Computed values

| Formula | Symmetry | System | Theory | Remark | Result |
|---|---|---|---|---|---|
| ordered Sn$_{0.25}$Ge$_{0.75}$Se$_{0.75}$Te$_{0.25}$(11-20) surface | R3m, rhombohedral | 10.1 Å thick | SCAN | doubtful: it includes the strain energy of another functional's geometry | surface energy per unit area 0.34 J m-2 |
| Cr$_{2}$SbTe$_{6}$(11-20) surface | P-31m, trigonal | 3.5 Å thick | HSE | not the ground state | magnetization M 0.78 Bohr magnetons per atom |